Simulation summary

Mg_Mo defect 2.4 Å beneath the Si-terminated hexagonal MoSi2(10-11) surface
functional: rev-vdW-DF2
remark: this method missed its lab check on pure metals; metastable, as a structure with a displaced host atom lies lower
Mg-for-Mo substitution energy vs. solid magnesium and molybdenum: 2.32 eV
E_segr from a like site at 4.6 Å depth to this site (negative if exothermic): -0.24 eV